Computed values

When an N atom (in Cl2H2NSi; bonded to 2 H and Si; accepting an H bond from O, donating an H bond to O) of the adsorbed product of the step O-SiCl3* + NH3 → O-SiCl2(NH2)* + HCl (earlier: SiCl4 binds at O-H and loses Cl as HCl) on α-cristobalite SiO2(101) with 4.9 single silanols per nm² (coverage 0.61 per nm²) is calculated with PBEsol ΔSCF on r2SCAN+rVV10 geometries (remark: its lab check passed, but had no case like this; the product may have lower forms), the nitrogen 1s ionisation energy referred to the adsorbate-free surface's vacuum level after calibration against a single measured line is 405.03 eV. We ran r2SCAN+rVV10 on a single silicon adatom on a bare GaN(101̄0) surface (remark: this method missed its lab check on barriers; the adatom is metastable, as it's lower once it enters or rearranges the surface) and found that its E_d (hopping, easiest direction) is 0.467 eV. We ran r2SCAN+rVV10 on the band of the O-H stretch of hydrogen-bonded OH bonded to two Al (the highest in wavenumber of 3 such; one mode per cell) at the reacting site after the step O-H* + MoF6 → O-MoF5* + HF on α-Al₂O₃(0001) (hydroxylated, bridging OH: 15.3 nm⁻²) (in-plane cell area of 1.4 nm²) (remark: not checked against measurements; the product may have lower forms) and found that its absolute IR intensity A per cell (E-field perpendicular to the surface) is 73 km/mol. When an O atom (bonded to 1 In and 2 Ga; to 1 In, 2 Ga and 1 Zn without the defect; 3.81 Å from the defect) at interstitial H (charge -1; as a hydroxyl; nearest metals Ga at 2.4 Å, Ga at 2.4 Å, Zn at 2.5 Å, In at 3.1 Å and In at 3.2 Å) in a-InGaZnO₄ obtained at a quenching rate of 3 K ps⁻¹ is calculated with r2SCAN (remark: such values missed their lab check; a learned potential made the glass; metals trap two of the electrons, and in HSE06 such forms are almost never as stable as charge +1; includes a lasting rearrangement of the glass; the sign means little, as η is near 1), the C_Q(¹⁷O) is 4.24 MHz and the quadrupolar asymmetry is 0.90.